Calculated properties

interface model of orthorhombic Hf$_{0.5}$Zr$_{0.5}$O$_2$(100) on a-SiO$_2$, O vacancy with added F (charge 0; spin moment 1 μB; 0.7 Å into the orthorhombic Hf0.5Zr0.5O2 from the interface; nearest its centre are F at 0.0 Å, Hf at 2.1 Å and Zr at 2.1 Å) in a stack by PBEsol on HSE06 geometries (remark: atoms' shifts narrowly missed their lab check; one small model of the interface; the alloy is an ordered stand-in) → initial-state O 1s binding-energy shift caused by the defect (one atom 3.2 Å from the defect's centre) 0.18 eV
a-SiO$_2$-coated a-InGaZnO$_4$, interstitial H (charge +1; 0.6 Å into the amorphous SiO2 from the interface; nearest its centre are H at 0.0 Å, O at 1.0 Å and O at 2.0 Å) in a stack by PBEsol on HSE06 geometries (remark: atoms' shifts narrowly missed their lab check; one small model of the interface) → initial-state O 1s binding-energy shift caused by the defect (one atom 3.5 Å from the defect's centre, the higher in value of 2 sorts there) 0.40 eV, initial-state Si 2p binding-energy shift caused by the defect (one atom 3.6 Å from the defect's centre) 0.45 eV, initial-state O 1s binding-energy shift caused by the defect (one atom 3.6 Å from the defect's centre) 0.42 eV, initial-state O 1s binding-energy shift caused by the defect (one atom 3.7 Å from the defect's centre) 0.50 eV
HfO$_2$/SiO$_2$/(110) Si heterostructure, O vacancy (charge 0; 0.9 Å into the amorphous HfO2 from the SiO2/HfO2 interface nearest the channel's upper face; nearest its centre are Hf at 1.9 Å, Hf at 2.1 Å and Hf at 2.1 Å) in a stack by PBEsol on HSE06 geometries (remark: atoms' shifts narrowly missed their lab check; one small model of the interface) → initial-state O 1s binding-energy shift caused by the defect (one atom 3.6 Å from the defect's centre) -0.03 eV, initial-state O 1s binding-energy shift caused by the defect (one atom 3.7 Å from the defect's centre) -0.04 eV
amorphous HfO2 on amorphous In3GaZn2O8, interstitial O (charge -2; 0.7 Å into the amorphous HfO2 from the interface; nearest its centre are O at 0.0 Å, Zn at 2.0 Å and Hf at 2.1 Å) in a stack by PBEsol on HSE06 geometries (remark: atoms' shifts narrowly missed their lab check; one small model of the interface; includes a wider rearrangement of the stack) → initial-state O 1s binding-energy shift caused by the defect (mean over 2 atoms 2.9 Å from the defect's centre) -0.43 eV, initial-state O 1s binding-energy shift caused by the defect (one atom 3.0 Å from the defect's centre) -0.18 eV, initial-state O 1s binding-energy shift caused by the defect (one atom 3.1 Å from the defect's centre) -0.42 eV, initial-state In 3d binding-energy shift caused by the defect (one atom 3.2 Å from the defect's centre) -0.39 eV, initial-state O 1s binding-energy shift caused by the defect (one atom 3.3 Å from the defect's centre) -0.57 eV, initial-state O 1s binding-energy shift caused by the defect (one atom 3.4 Å from the defect's centre, the lower in value of 2 sorts there) -0.55 eV
SiO$_2$/Si(111) interface, interstitial H (charge 0; spin moment 1 μB; 2.0 Å into the amorphous SiO2 from the interface; nearest its centre are H at 0.0 Å, H at 0.7 Å and O at 2.6 Å) in a stack by PBEsol on HSE06 geometries (remark: atoms' shifts narrowly missed their lab check; one small model of the interface; a bond of the stack has broken) → initial-state O 1s binding-energy shift caused by the defect (one atom 2.6 Å from the defect's centre) 0.00 eV, initial-state O 1s binding-energy shift caused by the defect (one atom 2.8 Å from the defect's centre) 0.01 eV, initial-state O 1s binding-energy shift caused by the defect (one atom 3.1 Å from the defect's centre) -0.01 eV, initial-state O 1s binding-energy shift caused by the defect (mean over 2 atoms 3.2 Å from the defect's centre) 0.01 eV, initial-state Si 2p binding-energy shift caused by the defect (one atom 3.2 Å from the defect's centre, the lower in value of 2 sorts there) 0.01 eV, initial-state Si 2p binding-energy shift caused by the defect (one atom 3.2 Å from the defect's centre, the higher in value of 2 sorts there) 0.13 eV
amorphous SiO$_2$ with a monoclinic HfO$_2$(001) overlayer, interstitial H (charge +1; 0.5 Å into the amorphous SiO2 from the interface; nearest its centre are H at 0.0 Å, O at 1.0 Å and O at 2.2 Å) in a stack by PBEsol on HSE06 geometries (remark: atoms' shifts narrowly missed their lab check; one small model of the interface) → initial-state O 1s binding-energy shift caused by the defect (one atom 1.0 Å from the defect's centre) 1.85 eV, initial-state O 1s binding-energy shift caused by the defect (one atom 2.2 Å from the defect's centre) 0.55 eV, initial-state O 1s binding-energy shift caused by the defect (one atom 2.4 Å from the defect's centre) 0.54 eV, initial-state O 1s binding-energy shift caused by the defect (one atom 2.5 Å from the defect's centre) 0.30 eV, initial-state Hf 4f binding-energy shift caused by the defect (one atom 2.7 Å from the defect's centre) 0.93 eV, initial-state O 1s binding-energy shift caused by the defect (one atom 2.7 Å from the defect's centre) 0.50 eV